Calculated properties

In₂GaAlSeS₅ (space group P1); DFT-r2SCAN; CBM effective mass: 0.12 m_e
GeO$_{8}$Si$_{2}$Sn (space group P3); DFT-PBE; CBM effective mass: 0.58 m_e
BAs (space group P3m1), sheet, 1 layer; rev-vdW-DF2; CBM effective mass: 0.16 m_e
Hf$_{2}$S$_{3}$Se$_{4}$Sn$_{2}$Te (space group P1); DFT-PBEsol; CBM effective mass: 0.57 m_e
3R-MoS$_{2}$ (space group R3m), sheet, N = 4 layers; DFT (LDA); CBM effective mass: 0.72 m_e
BaTeS2 (space group P-421m); DFT-PBEsol (remark: doubtful); CBM effective mass: 0.80 m_e
MgN$_{8}$Si$_{4}$Zn$_{3}$ (space group P1); DFT-r2SCAN; CBM effective mass: 0.34 m_e
MgZn3O4 (space group Pm); DFT-r2SCAN; CBM effective mass: 0.25 m_e
Cl$_{3}$MgTl (space group P6$_{3}$/mmc); DFT (LDA); CBM effective mass: 0.55 m_e
Ga$_{2}$SeTe (space group P3m1); PBE+D3(BJ); CBM effective mass: 0.08 m_e
AlGa7C2O8 (space group P1); DFT-PBEsol; CBM effective mass: 0.29 m_e
AlGaPSb (space group Cm); PBE+D3(BJ); CBM effective mass: 0.10 m_e
Mg$_{4}$O$_{5}$Zn (space group C2/m); DFT-PBE; CBM effective mass: 0.32 m_e
AlInP$_{2}$ (space group P3m1); DFT-PBE (remark: doubtful); CBM effective mass: 0.15 m_e
α-GeSe (space group Pnma); GLLB-SC; CBM effective mass: 0.25 m_e
Al$_{2}$Ga$_{3}$N$_{5}$ (space group Cm); r²SCAN+rVV10; CBM effective mass: 0.23 m_e
AlGa$_{4}$In$_{2}$O$_{12}$Sc (space group P1); DFT-r2SCAN; CBM effective mass: 0.30 m_e
GeMg$_{4}$N$_{8}$Si$_{2}$Sn (space group P1); DFT (LDA); CBM effective mass: 0.30 m_e
Mo$_{2}$O$_{12}$TeW (space group Imm2); DFT-PBE (remark: doubtful); CBM effective mass: 0.55 m_e
Al$_{4}$As$_{3}$P (space group Pm); revPBE (remark: doubtful); CBM effective mass: 0.30 m_e
Mg$_{5}$S$_{2}$Se$_{3}$TeZn (space group Pm); DFT (LDA); CBM effective mass: 0.17 m_e
GeO$_{3}$Si (space group R$\bar{3}$), sheet, 1L nanosheet; DFT (LDA); CBM effective mass: 1.30 m_e
Al$_{2}$As$_{3}$Ga$_{2}$Sb (space group Pm); DFT-PBE (remark: doubtful: the gap is so narrow that the bands may be inverted); CBM effective mass: 0.04 m_e
C$_{10}$GeSi$_{8}$Sn (space group Pm); DFT (LDA) (remark: doubtful); CBM effective mass: 0.36 m_e
CsZnBr₃ (space group P6₃/mmc); DFT-PBEsol; CBM effective mass: 0.30 m_e
Sb6STe8 (space group C2/m), sheet, 1 layer; DFT (LDA); CBM effective mass: 0.11 m_e
Bi$_{4}$INaO$_{6}$ (space group P6/mmm); DFT-PBEsol; CBM effective mass: 0.32 m_e
alpha-CsI$_{3}$Pb; DFT-PBE; CBM effective mass: 0.18 m_e
BaSc2ZrO6 (space group Pmc21); DFT (LDA); CBM effective mass: 1.39 m_e
As$_{4}$S$_{3}$Se$_{3}$ (space group Cm), sheet, N = 2 layers; DFT (LDA); CBM effective mass: 0.16 m_e
Cd$_{2}$SSe$_{2}$TeZn$_{2}$ (space group P2); PBE+D3; CBM effective mass: 0.08 m_e
HfGe2Si3N8 (space group Cm); DFT (LDA); CBM effective mass: 0.39 m_e